Computed values

PBE+D3(BJ) run on hexagonal Mo2Se8VW in P-6m2, +0.5% (0001) biaxial strain finished: net magnetization = 0.1 μ_B/atom
GGA-PBEsol run on PdNiAgIn2 in P3m1, -1.5% biaxial strain in the (0001) plane finished: D(E) averaged from about 0.2 eV below to about 0.2 eV above EF = 0.515 states/eV per atom, strain energy per atom = 5.607 meV atom⁻¹, mean biaxial stress (tension positive) = -3.276 GPa
PET-MAD-S 1.6 (machine-learned potential) run on monoclinic CGe4Si4Zr in Cm finished: wavenumber of the lowest-lying optical phonon at the Brillouin zone centre (negative if imaginary) = 39.32 cm-1
GGA-PBE run on Ti4Co5Ni in P4/mmm finished: a-axis lattice constant = 3.003 angstrom, lattice parameter c = 14.11 angstrom, ρ_calc = 7.108 g/cm³, mean NN distance = 2.529 angstrom